DFT results

- Ca7Ru16VO48 (P-31m): HSE06 calculated band gap 0.35 eV
- Bi2W3O10(TeO3)2 (C2/c): evGW0 calculated band gap 4.81 eV
- Fe8PdGa7Te8O48 (C2): HSE06 calculated band gap 1.87 eV
- NaCaSiO3(OH) (P21): HSE06 calculated band gap 6.29 eV
- Cd3TeS2 (Fdd2): G0W0 with spin-orbit coupling calculated band gap 1.82 eV
- CsBiO2 (C2/c): HSE06 calculated band gap 3.39 eV
- Zn16Hf7TiO32 (C2/m): r2SCANh calculated band gap 4.16 eV
- ScFeGa3 (Pm-3m): r2SCAN calculated band gap 0.00 eV